Calculated properties

compound  case  method  remark  q (E_VBM ≤ EF ≤ E_CBM, In₀.₅Ga₀.₅As) [e]
As dangling-bond defect (Ga2In back-bonded) in the near-interface region of the Al₂O₃/In₀.₅Ga₀.₅As(110) stack  1.0 Å into the In0.5Ga0.5As from interface 2, the lower (110) face of In0.5Ga0.5As against Al2O3  TASK  one site in one model; shallow levels aren't counted  -1